Computed values

## TiTa4Mn5 in P4/mmm
r2SCAN results
electronic DOS in a window of about ±0.2 eV centered on the Fermi energy: 0.540 states/eV per atom
VRH shear modulus G: 114.3 GPa
Hill-averaged Young's modulus: 295.7 GPa
elastic modulus C11: 470.2 GPa
elastic modulus C12: 125.6 GPa
elastic modulus C13: 122.1 GPa

## VNi3 in P63/mmc, (0001) surface, 8.2 Å film
PBEsol results
electronic DOS in a window of about ±0.2 eV centered on the Fermi energy: 0.910 states/eV per atom

## YNbSi in I4/mmm, (100) surface, 5.9 Å film
HSE06 results
electronic DOS in a window of about ±0.2 eV centered on the Fermi energy: 0.713 states/eV per atom

## orthorhombic Au1 Ca2 Ga1(010) slab in Amm2, 8.2 Å thin film
PBEsol results
electronic DOS in a window of about ±0.2 eV centered on the Fermi energy: 0.888 states/eV per atom

## monoclinic Ag4 Cu1 in C2/m
LDA results
electronic DOS in a window of about ±0.2 eV centered on the Fermi energy: 0.267 states/eV per atom

## orthorhombic Co1 Cr1(001) slab in Pmma, 4.3 Å thin film
r2SCAN results
electronic DOS in a window of about ±0.2 eV centered on the Fermi energy: 1.410 states/eV per atom

## hexagonal Al3 Ni1 Sc3 Si2(101̄0) slab in P6̄2m, 11.3 Å thin film
PBEsol results
electronic DOS in a window of about ±0.2 eV centered on the Fermi energy: 0.364 states/eV per atom

## Au2 Ga2 Sc1 Y1, film, in (112̄0) orientation,, thickness ≈ 9 Å, Cu substituted for the outermost Au
HSE06 results
electronic DOS in a window of about ±0.2 eV centered on the Fermi energy: 0.351 states/eV per atom

## TiPt2Al4 in R-3m, (10-11) surface, 10.9 Å film
LDA results
electronic DOS in a window of about ±0.2 eV centered on the Fermi energy: 0.648 states/eV per atom
maximum local spin moment: 0.001 μB

## orthorhombic Pt3 Rh1 V2 in Pmm2
SG4 results
electronic DOS in a window of about ±0.2 eV centered on the Fermi energy: 0.800 states/eV per atom

## RhCoAl2 in Fm-3m, (110) surface, 8.2 Å film
WC results
electronic DOS in a window of about ±0.2 eV centered on the Fermi energy: 0.574 states/eV per atom

## ScPtCu in I4mm, (100) surface, 8.4 Å film
r2SCAN results
electronic DOS in a window of about ±0.2 eV centered on the Fermi energy: 0.420 states/eV per atom

## monoclinic Ca1 In2 Ni2(110) slab in C2/m, 11.1 Å thin film
rev-vdW-DF2 results
electronic DOS in a window of about ±0.2 eV centered on the Fermi energy: 0.680 states/eV per atom

## tetragonal N5 Nb4(110) slab in I4/m, 4.8 Å thin film
r2SCAN+SOC results
electronic DOS in a window of about ±0.2 eV centered on the Fermi energy: 0.327 states/eV per atom

## trigonal Mo3 Nb2 W4 in P3̄m1
PBEsol results
electronic DOS in a window of about ±0.2 eV centered on the Fermi energy: 0.499 states/eV per atom

## Cu1 O4 Ru1, film, in (010) orientation,, thickness ≈ 9 Å, indexed as {100} in the underlying tetragonal cell
HSE06 results
electronic DOS in a window of about ±0.2 eV centered on the Fermi energy: 0.228 states/eV per atom

## tetragonal Al3 Co2 Mn1(110) slab in P4/mmm, 8.0 Å thin film
r2SCAN results
electronic DOS in a window of about ±0.2 eV centered on the Fermi energy: 0.409 states/eV per atom
DOS spin polarization near EF: -23.90 %
maximum local spin moment: 3.819 μB

## tetragonal Co1 Fe2 Pt1(100) slab in I4̄m2, 3.6 Å thin film
HISS results
remark: doubtful: the cells may be in different spin or electronic states, so their differences needn't come from the stated change
electronic DOS in a window of about ±0.2 eV centered on the Fermi energy: 0.219 states/eV per atom
DOS spin polarization near EF: 5.49 %
maximum local spin moment: 3.459 μB

## monoclinic La1 Pd2 Sn2(010) slab in C2/m, 10.2 Å thin film
HSE06 results
electronic DOS in a window of about ±0.2 eV centered on the Fermi energy: 0.432 states/eV per atom

## orthorhombic Ge1 O1 Zr3(100) slab in Cmcm, 5.3 Å thin film
LDA results
electronic DOS in a window of about ±0.2 eV centered on the Fermi energy: 0.644 states/eV per atom

## tetragonal Ga2 Nb1 Ta2(100) slab in P4/mbm, 6.8 Å thin film
WC results
electronic DOS in a window of about ±0.2 eV centered on the Fermi energy: 0.820 states/eV per atom

## monoclinic Ni5 V1(110) slab in C2/m, 12.5 Å thin film
r2SCAN results
electronic DOS in a window of about ±0.2 eV centered on the Fermi energy: 1.017 states/eV per atom

## rhombohedral As1 Hf2 P1 in R3̄m
HSE06 results
electronic DOS in a window of about ±0.2 eV centered on the Fermi energy: 0.335 states/eV per atom
⟨vF⟩: 6.769 10⁵ m/s

## monoclinic Al2 In1 Pd8(100) slab in C2/m, 12.9 Å thin film
r2SCAN+D3(BJ) results
electronic DOS in a window of about ±0.2 eV centered on the Fermi energy: 0.395 states/eV per atom